Simulation summary

At the DFT-PBEsol level, BaCa4Cd (P4/mmm) shows a volume of 38.6 Å³/atom.
According to DFT (LDA), Ti₂WPd intermetallic (#123) has a volume of 15.0 Å³/atom.
According to PET-OMat-S (machine-learned potential), MgCdCl2 (C2/m) has a volume of 31.7 Å³/atom.
According to DFT-r2SCAN, MgGa₅ intermetallic (#189) has a volume of 18.2 Å³/atom.
At the DFT-r2SCAN level, Cs₄Mg₂Zn₂As₃P (#42) shows a volume of 29.4 Å³/atom.
At the DFT-PBEsol level, the scandium indium aluminum nitride Sc₂InAlN₄ (#156) (under 12 GPa pressure) shows a volume of 12.0 Å³/atom.
At the DFT-r2SCAN level, MgCdGe2As4 (I-4) shows a volume of 24.9 Å³/atom.
According to HSE12s+SOC, Ti₂SbS (#160) has a volume of 17.3 Å³/atom.
At the DFT-PBEsol level, K₅CuSbAs (#160) shows a volume of 32.6 Å³/atom.
At the PET-OMat-S+D3(BJ) (machine-learned potential) level, ordered Mg₀.₅Zn₀.₅O (#187) ((10-10) plane strained biaxially by +2%) shows a volume of 11.5 Å³/atom.
At the OFR2 level, the strontium gallium oxide Sr₃GaO (#221) shows a volume of 26.3 Å³/atom.
According to HISS, the silver zinc vanadium oxide AgZnVO₄ (#82) ((100) plane strained biaxially by +0.8%) has a volume of 15.6 Å³/atom.